| Compound | Symmetry | System | Theory | Remark | Result |
|---|---|---|---|---|---|
| Si | Fd-3m | cleavage on the (211) plane, a cut that shares one atomic plane's atoms between the two sides, reconstructed in a cell of 3.85 × 18.84 Å | HSE06 on r2SCAN geometries | not checked against measurements; may depend on the slab's thickness; the slab may have begun to change phase, so it may depend on the thickness | Griffith work of fracture after relaxation (both fracture surfaces together, lowest-energy structure identified by r2SCAN) 3.05 J m⁻² |
| InGaZnO4 in the amorphous phase | - | Ga atom (bonded to 5 O; 3.84 Å from the defect) at an O vacancy holding one H (charge +1; as H on metal; the missing O was bonded to 3 In and 1 Zn; nearest metals Zn at 1.8 Å, In at 2.1 Å, In at 2.4 Å, In at 2.5 Å and Ga at 3.6 Å) | DFT-r2SCAN | such values missed their lab check; a learned potential made the glass; the sign means little, as η is near 1 | NQCC C_Q for Ga-71 15.1 MHz; quadrupole asymmetry parameter η 0.93 |
| intermediate in the gas-phase exchange of ligands between MoF6 and AlH3 to give MoHF5 and AlH2F | - | spin multiplicity 1, containing both the breaking and the forming bonds | r2SCAN-D4//ωB97X-D3(BJ) | not checked against measurements | ΔH(298 K) relative to separated reactants -104.7 kJ mol⁻¹ |
| interstitial O in amorphous In-Ga oxide (In:Ga = 2:1) | - | at a site where it rests at charge 0 as a peroxide ion, with O bonded to Ga at 2.03 Å, In at 2.17 Å, In at 2.58 Å, and O bonded to Ga at 2.13 Å, In at 2.23 Å, Fermi level at the conduction band minimum, against ½O2 | DD-PBE0 | a learned potential made the glass; not checked against measurements, and a related check on crystals missed; one site in one model | formation energy of the defect in the 0 charge state 0.67 eV; formation energy of the defect in the -2 charge state -0.91 eV |
| ZnSe (zinc selenide) | F-43m | 1/2[1-10](111) slip, shuffle plane, 3% compression along the slip-plane normal, work done against that constant stress included | PBEsol on r2SCAN geometries | not checked against measurements | unstable SFE with out-of-plane relaxation only 804 mJ/m² |
| bond-breaking step MoCl5* → MoCl4* + Cl* on chlorine-precovered molybdenum (110), 5.3 Cl nm⁻² | - | simulation cell of 1.12 nm² in the surface plane | rev-vdW-DF2 | the layer rearranges into a higher form than its reference, and a lower one may exist; the barrier may be too low, as DFT didn't follow the whole path | Mo–Cl distance in the transition state, breaking bond 3.19 Å; rigid-slab imaginary frequency at the first-order saddle point, given as a positive number 25 cm⁻¹; Bader charge on the adsorbate in the transition state (net) -1.59 e; ZPE correction to the forward barrier 0.00 eV |
| nitrogen substituting for oxygen in amorphous In2O3 | - | site: O, original bonds: O–In 2.09 Å, O–In 2.10 Å, O–In 2.17 Å | DFT-r2SCAN | a learned potential made the glass; not checked against measurements, and a related check on crystals missed; one site in one model; in a larger cell the conduction band may take its electrons | reaction energy for filling the oxygen vacancy with ½N2 (charge state 0 → -1, Fermi level at the CBM, negative if favorable) 1.17 eV; reaction energy for filling the oxygen vacancy with ½N2 (charge state +2 → -1, Fermi level at the CBM, negative if favorable) 2.28 eV |
| amorphous In-Ga-Zn oxide (In:Ga:Zn = 2:3:1) | - | Ga atom (neighbours O at 1.81, 1.81, 1.83 and 1.94 Å; nearest metal Zn at 2.79 Å; 2.73 Å from the defect) at an O vacancy (charge +2; the missing O was bonded to 2 Ga and 1 Zn; nearest metals Zn at 1.6 Å, Ga at 2.4 Å, Ga at 2.7 Å, Zn at 3.5 Å and Ga at 3.5 Å) | HSE06 ΔSCF on r2SCAN geometries | not checked against measurements; a learned potential made the glass; without the cell's charged background, about 0.2 eV higher per unit of positive charge | Ga 2p core-level binding energy shift relative to the Ga average in the defect-free film 0.23 eV |
| CH2C(ads) on IrSi(011) (b < a < c setting) with outermost Si layer | - | - | r2SCAN+rVV10//rev-vdW-DF2 | the same calculation in rev-vdW-DF2 missed its lab check | ΔE_f [CH4(g)/H2(g) reference] 2.74 eV |
| CdS (cadmium sulfide) | P63mc | (0001) I1 intrinsic stacking fault, stretched by 3% perpendicular to the plane, with the work term for that constant stress included | HSE06 on r2SCAN geometries | not checked against measurements | fault energy per unit area 4.5 mJ/m² |
| a 5-layer stack of WSe2 in AbA CaC AbA BaB AcA stacking | - | sites lettered from the bottom, anions in capitals | r2SCAN+rVV10 | not checked against measurements | difference in mean electrostatic potential at the atomic sites (layer 2 minus layer 1, counted from the bottom) 53.5 mV; areal density of electrons transferred upward from layer 1 to layer 2 -1.51 ×10¹² cm⁻²; difference in mean electrostatic potential at the atomic sites (layer 3 minus layer 2, counted from the bottom) -47.0 mV; areal density of electrons transferred upward from layer 2 to layer 3 1.46 ×10¹² cm⁻²; difference in mean electrostatic potential at the atomic sites (layer 4 minus layer 3, counted from the bottom) -1.4 mV; areal density of electrons transferred upward from layer 3 to layer 4 -0.03 ×10¹² cm⁻² |
| a-In–Ga–Zn–O with cation ratio In:Ga:Zn = 5:1:3 | - | In atom (bonded to 6 O at 2.10 to 2.29 Å), undefected host, quenched structure no. 3 | DFT-r2SCAN | such values missed their lab check, which had only other elements; a learned potential made the glass | ¹¹⁵In nuclear quadrupole coupling constant (C_Q) 215 MHz; quadrupole asymmetry parameter η 0.84 |
| Hf(NMe2)4 adsorbed on aminated monoclinic HfO2(001), with 3.8 bridging NH2 and 3.8 bridging OH per nm² | - | coverage 0.95 per nm², intact | r2SCAN+rVV10 | not checked against measurements; the surface is metastable, as it has a lower form; at best metastable, as a reacted form is lower in r2SCAN+rVV10 | electronic adsorption energy ΔE_ads, exothermic negative -1.55 eV |
| the aqueous equilibrium [Au(NH3)2(H2O)2]³⁺ + NH3 ⇌ [Au(NH3)3(H2O)]³⁺ + H2O | - | - | DLPNO-CCSD(T)/CBS//B3LYP-D4 plus ωB97M-V/SMD solvation with no outer waters | the same calculation in ωB97M-V/SMD missed its lab check; the method's mean absolute error on like measurements is 9.5 log units | log K for binding at 25 °C 17.8 |
| 4H-silicon carbide | P63mc | O on the C site, 4H polytype, hexagonal (h) C site, neutral, O relaxed off the site, 1e20 defects/cm³, 300 K, relaxation-time approximation | PBEsol (partly with r2SCAN force constants) + T-matrix and Boltzmann transport | the same calculation in r2SCAN missed its lab check; from a small supercell, whose images affect the defect strongly | frequency below which phonons carry 50% of the heat 2.6 THz; phonon mean free path at 50% cumulative thermal conductivity 1300 nm |
| ZrO2 glass | - | one Kr atom, site of lowest insertion energy in one supercell, nearest atom of the unperturbed glass 2.08 Å from its center, tightest contact Kr–O 2.70 Å, thermal motion neglected | r2SCAN+rVV10 | a learned potential made the glass | Bader effective charge of krypton 0.00 e; largest shift in position of a host atom 0.65 Å; strain energy E_strain of the host glass 0.76 eV |
| BuNH2 adsorbed on hydroxylated anatase TiO2(001), with 4.7 terminal OH per nm² | - | coverage 0.78 per nm², intact | ωB97M-V//r2SCAN+rVV10 | not checked against measurements; the real surface's reconstruction is left out; at best metastable, as a reacted form is lower in r2SCAN+rVV10 | electronic adsorption energy ΔE_ads, exothermic negative -1.26 eV |
| gaseous ReOF4⁺ | - | singlet, cation of: tetrafluorooxorhenium | ωB97X-D3(BJ) | - | ZPVE 0.389 eV; lowest harmonic wavenumber ν̃_min 102 cm⁻¹; maximum harmonic vibrational wavenumber 1198 cm⁻¹ |
| GaN(10-10) with each topmost Ga capped by one NH2 and each topmost N by one H | - | etch step *Ga + *NH2 + HF(g) → *Ga-F + NH3(g) (HF turning NH2 into NH3), periodic slab with a lateral area of 0.99 nm² | r2SCAN+rVV10 | the saddle covers only a later part of the step; so low a frequency is only rough | transition-state imaginary frequency ν‡ (lower limit) 151 cm⁻¹ |
| bare Ru(0001) | - | band of the S-C stretch of CH2 bonded to C and S (mixed with the skeletal bend at Ru bonded to 9 Ru and S; one mode per cell) at the reacting site after the step EtSH → SEt* + H* (EtSH dissociates at a bond to H), 1.0 nm² cell | rev-vdW-DF2 | such values missed their lab check in r2SCAN+rVV10; the product may have lower forms | harmonic frequency 597 cm⁻¹ |
| Langmuir–Hinshelwood step RuCl3(ad) + Al(CH3CH(CH2)CH3)3Cl(ad) → Ru(CH3CH(CH2)CH3)Cl3(ad) + Al(CH3CH(CH2)CH3)2Cl(ad) on Al-terminated RuAl(100) | - | - | optB88-vdW//rev-vdW-DF2 | this method puts whole depositions too far uphill; a bond is so stretched that an adsorbate may be little more than its pieces | surface reaction energy ΔE, each adsorbate in its own cell -0.61 eV |
| isolated neutral Se–I atom pair | - | lowest state found, E(AB) − E(A) − E(B) | scalar-relativistic CCSD(T) | not checked against measurements | pair potential V(r) at r = 2.4 Å -2.027 eV |
| reaction TeHI(g) → TeI(g) + H(g) | - | - | PBE0-D3(BJ)//ωB97X-D3(BJ) | not checked against measurements | bond strength (BDE, 0 K) 2.44 eV |
| zinc-blende GaSb | F-43m | interstitial Si | r2SCAN+rVV10 with HSE06 band edges | an unsure finite-size correction; a lower state may be missing; a charge may not be stable | no-phonon line energy for hole trapping by the defect in charge state +1 0.55 eV; relaxation energy E_rel (hole capture, initial charge +1) 0.26 eV; ⟨ħω⟩ (h⁺ capture, initial q = +1) 18 meV; Huang–Rhys factor (lower bound) for hole capture in the +1 charge state 14.4; ΔE_b (classical, nonradiative hole capture, q = +1) 0.08 eV; luminescence band width at room temperature for capture of a hole by the defect with charge +1 0.28 eV |